DFT results

1. tungsten substituting for indium near the interface of amorphous Al2O3 on amorphous In3GaZn2O8, within non-crystalline In3GaZn2O8, 0.3 Å from interface no. 1: TASK (remark: one site in one model; the glass itself may hold the carrier; the same calculation in HSE06 missed its lab check) (+3/+1) charge transition level above the a-In3GaZn2O8 VBM 1.94 eV